Computed values

single Y atom on freestanding 1T-TiS2 monolayer with one S vacancy in the top S layer, adsorption minimum, atom coming from beneath the sheet
functional: r2SCAN+rVV10
Y Bader charge: 1.88 e
minimum Y–S separation: 2.46 Å
minimum Y–Ti separation: 3.54 Å

formation of SiH(CH2CH3)2(N(CH3)2) and ZnH(C2H5) by gas-phase ligand metathesis of SiH2(CH2CH3)(N(CH3)2) with Zn(C2H5)2
functional: ωB97X-D3(BJ)
r(Si–C) for the bond formed in the first product: 1.87 Å
Mayer bond order of the new Si-C bond in the first product: 1.09
Hirshfeld partial charge on the Si atom of the first product: 0.38 e
length of the new zinc–hydrogen bond in the second reaction product: 1.54 Å
Mayer bond order of the second product's new zinc–hydrogen bond: 0.94
charge on the zinc centre in the second product by Hirshfeld partitioning: 0.41 e

low quartz (SiO2), Pb incorporated on the Si sublattice, charge -1, spin 1/2, about C1 symmetry, nucleus: O with 2 Si at 1.59 to 1.60 Å, 4.52 Å from the atom with the most spin
functional: HSE06 hybrid DFT
¹⁷O isotropic hyperfine coupling constant: -8.59 MHz
¹⁷O dipolar hyperfine coupling T (A∥ = a_iso + 2T): -1.54 MHz
CQ(¹⁷O): -5.17 MHz
nuclear quadrupole coupling asymmetry η: 0.25
∫(ρ↑ − ρ↓) dV over the atom's Voronoi cell: 0.009 electrons
s-projected spin magnetization within the atom's PAW sphere: 0.001 electrons

OH/H-terminated Si(100)-(2×1) (one of each per dimer, all OH on the same side of the dimer row), reacted HCHO (inserted into a surface Si-Si bond), coverage 0.85 × 10¹⁴ cm⁻²
functional: r2SCAN on r2SCAN+rVV10 geometries
remark: the surface is metastable, as it has a lower form; other products may be lower
vacuum level with the adsorbate relative to that of the adsorbate-free surface: -0.11 eV

TDMAZ on clean Al(111), molecularly adsorbed at 0.91 per nm²
functional: rev-vdW-DF2
d_min(N_ads-Al_surf): 1.98 Å

monoclinic HfO2 in P2_1/c, missing O atom neighboring Si incorporated on the Hf sublattice, oxygen site having 3 hafnium neighbours, mean distance 2.08 Å, excess of spin-up over spin-down worth 1 μB at charge -1 and 0 μB at charge -2
functional: HISS
remark: such values missed their lab check
vertical optical transition energy for electron ionization at q = -2: 1.46 eV

amorphous indium gallium zinc oxide with an atomic ratio of In:Ga:Zn = 2:1:3, O atom (bonded to 2 Ga and 1 Zn; 3.63 Å from the defect) at an O vacancy (charge +2; the missing O was bonded to 1 Ga and 3 Zn; nearest metals Zn at 2.2 Å, Ga at 2.2 Å, Zn at 2.2 Å, Zn at 2.6 Å and Ga at 3.2 Å)
functional: LAK on r2SCAN geometries
remark: such values missed their lab check; a learned potential made the glass; includes a lasting rearrangement of the glass
¹⁷O NMR quadrupolar coupling parameter C_Q: 4.45 MHz

a single Ti adatom on monolayer WSe2 under 1.5% of biaxial tension
functional: transition-state theory on PBEsol with r2SCAN+rVV10's prefactor
remark: the same calculation in r2SCAN+rVV10 missed its lab check on barriers; a closer site of lower spin may have been missed
per-path rate constant for hopping in the lowest-barrier direction at 25 °C: 650 s⁻¹
per-path rate constant for hopping in the lowest-barrier direction at 100 °C: 81000 s⁻¹
per-path rate constant for hopping in the lowest-barrier direction at 250 °C: 2e+07 s⁻¹
per-path rate constant for hopping in the lowest-barrier direction at 400 °C: 4.2e+08 s⁻¹

reaction Al(N(CH3)2)3Cl* → Al(N(CH3)2)2Cl* + N(CH3)2* on Al/Cu-terminated η2-CuAl(001) (axes b < c < a)
functional: optB88-vdW//rev-vdW-DF2
remark: the same calculation in rev-vdW-DF2 missed its lab check; DFT didn't follow the whole path
activation energy from the adsorbed reactant: 0.83 eV

hydroxylated β-Ga2O3(010), with 5.8 terminal OH and 5.8 bridging OH per nm², reaction O-H* + Ti(OiPr)4 → O-Ti(OiPr)3* + iPrOH (first ligand exchange), 1.37 nm² cell
functional: rev-vdW-DF2//r2SCAN+rVV10
remark: not checked against measurements
adsorption energy before reaction (negative if bound): -1.41 eV
reaction energy from separated reactants to separated products: -0.28 eV
E(separated products, best site found) − E(separated reactants): -1.45 eV
product-complex energy relative to the separated reactants (products adsorbed, not yet desorbed): -1.47 eV
E_des of the gaseous product: 1.19 eV

amorphous indium gallium zinc oxide with an atomic ratio of In:Ga:Zn = 2:3:1, O atom (bonded to 1 In and 2 Ga; 3.81 Å from the defect) at an O vacancy (charge 0; the missing O was bonded to 1 In and 2 Ga; nearest metals Ga at 1.6 Å, In at 1.7 Å, Ga at 2.2 Å, Zn at 2.9 Å and In at 3.1 Å)
functional: HSE06 on r2SCAN geometries
remark: such values missed their lab check; a learned potential made the glass
¹⁷O NMR quadrupolar coupling parameter C_Q: 4.83 MHz

amorphous In-Ga-Zn oxide (In:Ga:Zn = 5:1:6), O atom (bonded to 1 Ga and 3 Zn at 1.86 to 2.11 Å), defect-free, quenched sample 7
functional: HSE06 on r2SCAN geometries
remark: such values missed their lab check; a learned potential made the glass
¹⁷O NMR quadrupolar coupling parameter C_Q: -2.63 MHz